Simulation summary

DFT (LDA) predicts that In2Ni3Sn (R32) (remark: doubtful: it includes the strain energy of another functional's geometry) has an enthalpy of mixing ΔH_mix from the P63/mmc end members NiSn and NiIn of -5.027 meV per atom.